Computed values

When thin melt-quenched SiOCH film on fcc Al(111) (layer areal density 52 atoms/nm², average of 2 samples, 111 Å² in-plane cell) is calculated with PBEsol + Boltzmann transport (remark: the same calculation in r2SCAN missed its lab check; a learned potential made the layer), the degree of diffuse electron scattering, 1 - p (0 when purely specular) is 0.867 and the resistivity size-effect coefficient per surface, Δρ × t, thick-film limit is 7.74 μΩ cm nm.
When single gallium adatom on suspended monolayer PtS2 (1T polytype) without defects (adsorbed state, 48-atom supercell of the sheet) is calculated with r2SCAN+rVV10 (remark: the spin state depends on the k-mesh), the highest occupied level relative to vacuum on the atom side is -4.71 eV and the LUMO level, with the atom-side vacuum level as zero is -4.45 eV.